{"compound": "In3AlGaN2Sb3", "space_group": "Cm", "system": "(010) surface, 6.0 Å film", "method": "PBE", "electron affinity χ [eV]": 4.35}
{"compound": "HfSnS4", "system": "slab model of the (110) surface, about 8 Å thick ({100} on the underlying cubic axes), with Te for the outermost S", "method": "PBEsol", "electron affinity χ [eV]": 5.30}
{"compound": "Sr2PdO3 (010)", "space_group": "Immm", "system": "7.9 Å film", "method": "PBEsol", "electron affinity χ [eV]": 3.32}
{"compound": "SrGaSiH (11-20)", "space_group": "P3m1", "system": "8.4 Å film", "method": "rSCAN", "electron affinity χ [eV]": 3.38}
{"compound": "Cd2Hg2SeTe3 (11-20)", "space_group": "R3m", "system": "9.3 Å film", "method": "r2SCAN", "electron affinity χ [eV]": 4.17}
{"compound": "Pb2SSe", "space_group": "P4/nmm", "system": "(100) surface, 4.3 Å film", "method": "HSE06@PBE", "electron affinity χ [eV]": 3.01}
{"compound": "Ta2O5 (010)", "space_group": "Cmmm", "system": "13.0 Å film", "measured": "Ta2O5 (phase not stated): electron affinity = 3.3 eV", "method": "HSE06@PBE", "electron affinity χ [eV]": 4.03}
{"compound": "rock-salt NaI (001)", "system": "12.8 Å film", "measured": "NaI (Fm-3m): electron affinity = 1.5 eV", "method": "TPSS", "electron affinity χ [eV]": 1.95}
{"compound": "InTe (101)", "space_group": "I4/mcm", "system": "8.1 Å film", "method": "PBE", "electron affinity χ [eV]": 4.00}
{"compound": "NaInTe2 (101)", "space_group": "I4/mcm", "system": "8.1 Å film", "method": "PBEsol", "electron affinity χ [eV]": 3.88}
{"compound": "GeSiO4 (010)", "space_group": "Pc", "system": "5.1 Å film", "method": "PBEsol", "electron affinity χ [eV]": 4.04}
{"compound": "BaTeO3 (001)", "space_group": "P21/m", "system": "6.8 Å film", "method": "r2SCAN", "electron affinity χ [eV]": 1.24}